| formula | case | functional | remark | pair binding energy (energy cost of separating the pair) for (La_Hf–Mg_Hf)⁰ from La_Hf⁰ + Mg_Hf⁰ [eV] |
|---|---|---|---|---|
| monoclinic HfO₂ | lanthanum-magnesium pair (LaHf–MgHf) | PBE0 | the host may rearrange around La_Hf–Mg_Hf(0) | 1.12 |